Q: What does DFT (r2SCAN) give for Ca8PdAu2 (space group Cm)?
A: The average Bader volume per Ca atom is 21.9 Å^3, the average Bader volume per Pd atom is 57.9 Å^3 and the average Bader volume per Au atom is 60.8 Å^3.

Q: What does r²SCAN+rVV10 give for TlSrSmBr6 (space group P-31c)?
A: The in-plane (ab) hole effective mass is 0.78 mₑ and the effective hole mass along the crystallographic c axis is 0.89 mₑ.